Task: estimate the optB86b-vdW result for a (010) slab of plutonium (space group Fddd) (9.7 Å thick film).
Answer: work function 3.4 eV

Task: estimate the DFT-HSE06 result for the (100) surface of BaRhPdSb2 (space group P4/nmm) (9.4 Å film).
Answer: work function 3.9 eV

Task: estimate the r2SCAN-L result for a thin (100)-oriented layer of BaFeSi3 (slab thickness of about 8 Å, indexed in the ordered cell, Fe atoms nearest the surface replaced with Cu).
Answer: work function 3.2 eV

Task: estimate the DFT-HSE06 result for a (100) slab of ScZrTe (space group P4/nmm) (12.2 Å thick film).
Answer: work function 3.4 eV

Task: estimate the DFT-r2SCAN result for a (001) slab of TaPt4 (space group I4/m) (11.7 Å thick film).
Answer: work function 5.1 eV

Task: estimate the DFT-r2SCAN result for a (10-10) slab of Hf2CrB6 (space group P6/mmm) (18.4 Å thick film) (remark: doubtful).
Answer: work function 4.4 eV

Q: What does DFT-r2SCAN give for a thin (100)-oriented layer of LaRhPdP2 (slab thickness of about 8 Å, indexed in the ordered cell, La atoms nearest the surface replaced with Y)?
A: The work function is 4.4 eV.

Task: estimate the DFT-PBEsol result for a thin (001)-oriented layer of Hf2O (about 8 Å thick, with zirconium in place of the outermost hafnium).
Answer: work function 3.2 eV

Task: estimate the N12-SX result for a thin (0001)-oriented layer of TaRu3 (about 9 Å thick, with rhodium in place of the outermost ruthenium) (remark: doubtful).
Answer: work function 4.0 eV

Q: What does DFT-HSE06 give for a (10-10) slab of Y3PdAl5 (space group P-62m) (6.0 Å thick film)?
A: The work function is 3.2 eV.

Task: estimate the DFT-r2SCAN result for the (100) surface of Cs2TcBr4I2 (space group I4/mmm) (7.8 Å film).
Answer: work function 5.6 eV

Task: estimate the DFT-r2SCAN result for the (110) surface of PdAu2Sn2Sb2 (space group C2/m) (3.9 Å film).
Answer: work function 4.4 eV

Task: estimate the MS-B86bl result for a (001) slab of Pd2Au4In3 (space group C2/c) (10.2 Å thick film).
Answer: work function 4.5 eV

Q: What does vdW-DF-cx give for the (110) surface of Nb2Ru3In (space group P4/mmm) (4.5 Å film)?
A: The work function is 4.3 eV.

Task: estimate the DFT-PBEsol result for a thin (100)-oriented layer of CaCo2Si2 (about 10 Å thick, with nickel in place of the outermost cobalt).
Answer: work function 4.1 eV

Q: What does HSE06+D3(BJ) give for a 2D slab of GeSeTe (space group C2/m) (2-layer)?
A: The work function is 4.7 eV.